{"formula": "tetragonal CoMn3Ni4", "sg": "P4/mmm", "xc": "MACE-MPA-0 (machine-learned potential)", "remark": "not the ground state", "bulk modulus B0 [GPa]": 132}
{"formula": "tetragonal AgAl2AsSe2", "sg": "I-4m2", "xc": "PET-OMAD-S (machine-learned potential)", "bulk modulus B0 [GPa]": 63}
{"formula": "trigonal KYSe2", "sg": "P-3m1", "xc": "M06", "calculated minimum vertical band gap [eV]": 4.060}
{"formula": "L12-ordered AgCu3", "xc": "r2SCAN", "volume [Å³/atom]": 12.9}
{"formula": "rhombohedral LaYO3", "sg": "R-3", "xc": "PBEsol", "calculated band gap [eV]": 3.94}
{"formula": "In5NP2As2", "sg": "R3m", "case": "-2.4% biaxial strain in the (0001) plane", "xc": "MACE-MPA-0 (machine-learned potential)", "frequency of the lowest Γ-point optical mode (negative values denote imaginary frequencies) [1/cm]": 32.39}
{"formula": "rhombohedral InGa6P5As2", "sg": "R3m", "xc": "HSE06", "calculated band gap [eV]": 1.23}
{"formula": "SrAg2GaSi", "sg": "C2", "xc": "r2SCAN", "volume [Å³/atom]": 21.3}
{"formula": "monoclinic ordered Mg0.25Zn0.5Cd0.25S0.5Se0.5", "sg": "Pm", "xc": "r2SCAN", "volume [Å³/atom]": 23.3}
{"formula": "ScAuS2", "sg": "R-3m", "xc": "HSE06", "calculated minimum vertical band gap [eV]": 3.127}
{"formula": "trigonal BaCa2SrNb2O9", "sg": "P-3m1", "xc": "EV93", "CBM effective mass [m_e]": 0.98}
{"formula": "TaVSn2", "sg": "I4mm", "case": "at 2 GPa", "xc": "PBEsol", "calculated band gap [eV]": 0.00}
{"formula": "trigonal AcHgO6I", "sg": "P312", "case": "-3% isotropic strain within the (0001) plane", "xc": "HSE06", "calculated band gap [eV]": 3.26}
{"formula": "SrPdP", "sg": "I41md", "xc": "MACE-MPA-0 (machine-learned potential)", "VRH shear modulus G [GPa]": 31.32, "E_VRH [GPa]": 82.07, "elastic constant C11 [GPa]": 106.8, "elastic constant C12 [GPa]": 41.05, "elastic constant C13 [GPa]": 55.31, "elastic constant C33 [GPa]": 144.1}
{"formula": "tetragonal Ca2MgSnN", "sg": "P4/mmm", "xc": "HSE06", "remark": "doubtful: it includes the strain energy of another functional's geometry", "ΔHf [eV per atom]": -0.69}
{"formula": "orthorhombic ordered GaAs0.75Sb0.25", "sg": "Amm2", "xc": "PBEsol", "ΔHf [eV per atom]": -0.23}
{"formula": "orthorhombic K3H2F", "sg": "Immm", "case": "under 4.5 GPa pressure", "xc": "DD-PBE0", "calculated minimum vertical band gap [eV]": 7.325}
{"formula": "cubic Zn4OTe3", "sg": "P-43m", "case": "-1.5% isotropic strain within the (001) plane", "xc": "AM05", "remark": "doubtful", "density of states within about 0.2 eV of the Fermi energy [states/eV per atom]": 0.196}
{"formula": "Rb2KPdCl2F4", "sg": "I4/m", "xc": "HSE06", "calculated band gap [eV]": 0.00}
{"formula": "tetragonal Ni4AgAl5", "sg": "P4/mmm", "xc": "HSE06", "volume [Å³/atom]": 12.7}
{"formula": "trigonal Cu2NbAs2", "sg": "P-3m1", "xc": "MACE-MPA-0 (machine-learned potential)", "ΔHf [eV per atom]": -0.12}
{"formula": "beta-Ge3N4", "sg": "P6_3/m", "case": "-3% isotropic strain within the (10-10) plane", "xc": "r2SCAN", "cell parameter along the c axis [Å]": 2.988, "mass density [g/cm^3]": 5.468, "average nearest-neighbor distance ⟨dNN⟩ [Å]": 1.810, "shortest N–neighbor distance in the first coordination shell [Å]": 1.803, "longest center-to-vertex distance in the N coordination polyhedron [Å]": 1.842, "ε⊥ (normal to the (10-10) plane) [%]": 2.457, "measured": "unstrained Ge3N4 (hexagonal): density 5.25 g/cm³ (powder, 298 K); unstrained Ge3N4 (β, P63/m): a = 8.038, c = 3.074 Å"}
{"formula": "SrCuIn2Sn", "sg": "I4mm", "xc": "LDA", "density of states within about 0.2 eV of the Fermi energy [states/eV per atom]": 0.266}
{"formula": "orthorhombic Nb2Ir3", "sg": "Immm", "xc": "PBEsol", "frequency of the lowest Γ-point optical mode (negative values denote imaginary frequencies) [1/cm]": 88.69}